Calculated properties

orthorhombic tin(II) selenide (SnSe) in Cmc2₁ | the study of doping limits (r2SCAN+rVV10, against HSE06's band edges) | p-type doping limit above the valence-band top -0.32 eV | n-type doping limit below the conduction-band bottom -0.02 eV
tetragonal Cu₄ZnGa₂GeS₈ in P4̄2m | r2SCAN+rVV10 | density 4.46 g/cm³ | energy above competing phases 10 meV/atom | cohesive energy 3.94 eV/atom
chalcopyrite copper aluminium disulphide | HSE06+D3 | energy of formation -0.97 eV/atom
monoclinic Cu₂Au₅ in C2/c | r2SCAN meta-GGA | energy of formation -0.01 eV/atom
zinc-blende magnesium selenide in F4̄3m | r2SCAN meta-GGA | volume 26.2 Å³/atom
triclinic (NH₄)₃LiSn₄F₁₂ (110) in P1 | r2SCAN meta-GGA | surface energy 0.15 J/m2
tetragonal Cd₃Te₂Br₂ in P4₂/nmc | r2SCAN+rVV10 | density 5.47 g/cm³ | energy above competing phases 41 meV/atom | cohesive energy 2.39 eV/atom
La in I-43m | r2SCAN+rVV10 | energy of formation 0.10 eV/atom
orthorhombic titanium(IV) oxide (TiO₂) in Cmcm | HSE06 hybrid DFT | calculated least direct gap 4.13 eV; vs lab value: TiO2 (anatase, I41/amd): smallest direct gap = 3.5 eV
orthorhombic InIr₃Te₂S₃ (001) in P2₁2₁2₁ | r2SCAN+rVV10 | surface energy 1.20 J/m2
monoclinic Ag₈Cd₃MnSn₄Te₁₂S₄ in Pm | r2SCAN+rVV10 | density 5.77 g/cm³ | energy above competing phases 68 meV/atom | cohesive energy 3.05 eV/atom
tetragonal SrCa₂O₂(O₂) in P4/nmm | r2SCAN meta-GGA | shear modulus 62 GPa | Young's modulus 153 GPa
rhombohedral ScIn₃O₆ in R3 | r2SCAN meta-GGA | bulk modulus 180 GPa
tetragonal BaSrHf₂Pd₄ in P4/mmm | DFT (PBEsol) | energy of formation -0.56 eV/atom
cubic Nd₄Si₄O₅N₆ in P2₁3 | r2SCAN meta-GGA | energy of formation -2.35 eV/atom
monoclinic W₃Te₂Se₄ in C2/m | r2SCAN meta-GGA | volume 24.8 Å³/atom
Ba2PdGaO2 in P4/nmm | r2SCAN meta-GGA | shear modulus 37 GPa | Young's modulus 97 GPa
TaOI3 in P21/m | r2SCAN+rVV10 | net moment 0.00 μB/atom
K3LuF6 in Ia-3 | r2SCAN+rVV10 | shear modulus 13 GPa | Young's modulus 34 GPa
rhombohedral HfV₂C₂ (011̄8) in R3̄m | r2SCAN meta-GGA | surface energy 2.25 J/m2
monoclinic Na₅TlCo₂Hf₂V₆O₂₄ in C2/c | r2SCAN+U | density 4.82 g/cm³ | energy above competing phases -3 meV/atom
cubic ZrNi₄In (111) in F4̄3m | r2SCAN meta-GGA | surface energy 1.83 J/m2
rhombohedral copper scandium oxide, point defect N_O | the study of a defect (r2SCAN, along one configuration coordinate) | room-temperature width of the acceptor's emission band 0.45 eV | defect's Huang-Rhys factor 6.8
Cs4MgSe3 in P-1 | r2SCAN+rVV10 | density 4.38 g/cm³ | energy above competing phases 22 meV/atom | cohesive energy 3.04 eV/atom
monoclinic Ag₃Al₂Si₃BO₁₂ in Cc | HSE06 hybrid DFT | volume 16.9 Å³/atom
orthorhombic CsCuHfSe₃ in Cmcm | r2SCAN meta-GGA | shear modulus 24 GPa | Young's modulus 60 GPa
La2MgSnO6 in P21/c | r2SCAN meta-GGA | bulk modulus 146 GPa
monoclinic MgAlSbTe in Pc | r2SCAN+rVV10 | calculated band gap 2.07 eV
rhombohedral KHf₃N₄ in R3m | r2SCAN meta-GGA | energy of formation -1.57 eV/atom
triclinic Rh₂Ge₃Te₃ in P1̄ | r2SCAN+rVV10 | shear modulus 53 GPa | Young's modulus 134 GPa
Bi3GaTa11NbO36 in P1 | r2SCANh | energy of formation -2.75 eV/atom
monoclinic AgPS₃ in C2/m, point defect Si_P | the study of a defect in HSE06 (on r2SCAN+rVV10's structures) | defect's acceptor level by HSE06, above the valence-band top 0.36 eV | defect's deepest level by HSE06, from the nearer band edge 0.36 eV